Simulation summary

| Formula | Space group | Functional | Shear modulus [GPa] | Tensile modulus [GPa] |
|---|---|---|---|---|
| Zr3SiB4 | P-6m2 | DFT (r2SCAN) | 158 | 374 |